Q: What does optB88-vdW give for potassium incorporated on the cerium sublattice (K<sub>Ce</sub>) in CeNi<sub>2</sub>Al<sub>3</sub> [P6/mmm] (sublattice concentration 1/6) (remark: doubtful: it includes the strain energy of another functional's geometry)?
A: The substitutional energy is 3.2 eV.

Task: estimate the PET-OMat-S (machine-learned potential) result for S substituting for Sb in CaZnSbH [R3m] (1 in 8).
Answer: substitutional energy -0.6 eV

Task: estimate the r²SCAN result for germanium incorporated on the silicon sublattice (Ge<sub>Si</sub>) in Ni<sub>6</sub>BSi<sub>2</sub> [P31m] (sublattice concentration 1/6).
Answer: substitutional energy 0.9 eV

Q: What does HSE06 give for Ti substituting for Ta in TaCoSi [Pnma] (1 in 8)?
A: The substitutional energy is -0.2 eV.

Task: estimate the PBEsol result for bismuth incorporated on the germanium sublattice (Bi<sub>Ge</sub>) in Cu<sub>2</sub>GeS<sub>3</sub> [Imm2] (sublattice concentration 1/5).
Answer: substitutional energy 0.7 eV

Q: What does SevenNet-0 (machine-learned potential) give for cadmium incorporated on the titanium sublattice (Cd<sub>Ti</sub>) (10-fold site) in Ti<sub>3</sub>Cu<sub>4</sub> [I4/mmm] (sublattice concentration 1/15)?
A: The substitutional energy is 0.7 eV.

Task: estimate the PET-OMAD-S (machine-learned potential) result for Sn substituting for Zn in PdCu6Zn [P-6m2] (1 in 6).
Answer: substitutional energy 0.4 eV

Q: What does r²SCAN give for nickel incorporated on the silicon sublattice (Ni<sub>Si</sub>) (site 5 of 5) in SiC [P3m1] (sublattice concentration 1/35)?
A: The substitutional energy is 4.4 eV.